{"compound": "In5AlP6", "space_group": "Pm, #6", "method": "PBE", "lattice parameter along the a axis [Å]": 7.199, "unit cell dimension b [Å]": 4.158, "unit-cell parameter c [Å]": 10.18, "theoretical density [g/cm^3]": 4.286, "mean nearest-neighbour distance [Å]": 2.509, "lattice parameter β (conventional cell) [°]": 90.00}
{"compound": "Hf2ZrSiO8", "space_group": "Pmm2, #25", "method": "PBE", "theoretical density [g/cm^3]": 7.688, "mean nearest-neighbour distance [Å]": 1.985, "lattice parameter along the a axis [Å]": 3.476, "unit cell dimension b [Å]": 3.507, "unit-cell parameter c [Å]": 10.71, "mean Si-site bond distance (CN = 4) [Å]": 1.913}
{"compound": "Fe2Ge2O7", "space_group": "C2/m, #12", "method": "PBE+U", "lattice parameter along the a axis [Å]": 6.291, "unit cell dimension b [Å]": 8.668, "unit-cell parameter c [Å]": 4.956, "lattice parameter β (conventional cell) [°]": 102.0}
{"compound": "AgHgAsO3", "space_group": "Cc, #9", "method": "r2SCAN", "ΔE_f [eV atom⁻¹]": -0.7}